Calculations on RbMgBi (space group P4/nmm) ((110) in-plane biaxial strain of -2.25%, no out-of-plane cell relaxation) with PET-OMat-S (machine-learned potential) yield an energy relative to the unstrained structure of 5.238 meV per atom and a mean in-plane stress σ_∥ (positive = tensile) of -1.079 GPa.
With DFT (PBEsol), we obtain for K3PS3 (space group R3m) a calculated band-gap energy of 2.60 eV.
With DFT-LDA, we obtain for GeSe (space group Cmcm) (on the lattice of GeTe) a DOS within ~0.2 eV of E_F of 0.166 states/eV per atom and a ⟨v_F⟩ of 4.318 10⁵ m/s.
With r²SCAN+D3(BJ), we obtain for CsGaTe2 (space group C2/c) a calculated band-gap energy of 1.75 eV.